Q: What does PBE0-D3(BJ) give for gaseous Ca(OiPr)2?
A: The Ca-O distance (centre to ligand) is 2.025 Å, the intrinsic atomic orbital charge on the central Ca is 1.90 e and the Bader charge on the central Ca is 1.63 e.